## MnCuAu6 (C2/m, No. 12)
r2SCAN meta-GGA results
bare plasma frequency ω_pl: 5.71 eV
rms band velocity at the Fermi level: 8.20 ×10⁵ m/s
product of resistivity and mean free path: 13.1 ×10⁻¹⁶ Ω m²
min. plasma freq.: 4.96 eV
largest intraband plasma frequency: 6.47 eV
resistivity–mean free path product along the best axis: 10.6 ×10⁻¹⁶ Ω m²

## LaPd2Au (R-3m)
r2SCAN meta-GGA results
bare plasma frequency ω_pl: 4.86 eV
rms band velocity at the Fermi level: 7.09 ×10⁵ m/s
product of resistivity and mean free path: 15.0 ×10⁻¹⁶ Ω m²
min. plasma freq.: 3.40 eV
largest intraband plasma frequency: 5.45 eV
resistivity–mean free path product along the best axis: 12.2 ×10⁻¹⁶ Ω m²

## Ag3AuZn (C2/m, No. 12)
r2SCAN meta-GGA results
bare plasma frequency ω_pl: 7.36 eV
rms band velocity at the Fermi level: 11.7 ×10⁵ m/s
product of resistivity and mean free path: 11.1 ×10⁻¹⁶ Ω m²
min. plasma freq.: 6.89 eV
largest intraband plasma frequency: 7.68 eV
resistivity–mean free path product along the best axis: 10.4 ×10⁻¹⁶ Ω m²

## Ti6GaSb2 (P-62m, No. 189)
r2SCAN meta-GGA results
bare plasma frequency ω_pl: 1.77 eV
rms band velocity at the Fermi level: 2.12 ×10⁵ m/s
product of resistivity and mean free path: 35.8 ×10⁻¹⁶ Ω m²
min. plasma freq.: 1.32 eV
largest intraband plasma frequency: 2.44 eV
resistivity–mean free path product along the best axis: 19.6 ×10⁻¹⁶ Ω m²

## Ni5SnS2 (I4/mmm, No. 139)
r2SCAN+rVV10 results
bare plasma frequency ω_pl: 3.09 eV
rms band velocity at the Fermi level: 3.77 ×10⁵ m/s
product of resistivity and mean free path: 20.1 ×10⁻¹⁶ Ω m²
min. plasma freq.: 0.73 eV
largest intraband plasma frequency: 3.75 eV
resistivity–mean free path product along the best axis: 13.7 ×10⁻¹⁶ Ω m²

## ScHfZrCu (P4mm, No. 99)
r2SCAN meta-GGA results
bare plasma frequency ω_pl: 3.22 eV
rms band velocity at the Fermi level: 2.89 ×10⁵ m/s
product of resistivity and mean free path: 14.3 ×10⁻¹⁶ Ω m²
min. plasma freq.: 2.70 eV
largest intraband plasma frequency: 3.45 eV
resistivity–mean free path product along the best axis: 12.4 ×10⁻¹⁶ Ω m²

## ScNb2Ga2 (P4/mbm, No. 127)
r2SCAN meta-GGA results
bare plasma frequency ω_pl: 3.37 eV
rms band velocity at the Fermi level: 3.45 ×10⁵ m/s
product of resistivity and mean free path: 16.0 ×10⁻¹⁶ Ω m²
min. plasma freq.: 2.61 eV
largest intraband plasma frequency: 4.53 eV
resistivity–mean free path product along the best axis: 9.23 ×10⁻¹⁶ Ω m²

## Ce4PaO10 (I4/mmm, No. 139)
r2SCAN meta-GGA results
bare plasma frequency ω_pl: 0.65 eV
rms band velocity at the Fermi level: 0.59 ×10⁵ m/s
product of resistivity and mean free path: 74.7 ×10⁻¹⁶ Ω m²
min. plasma freq.: 0.28 eV
largest intraband plasma frequency: 0.77 eV
resistivity–mean free path product along the best axis: 52.6 ×10⁻¹⁶ Ω m²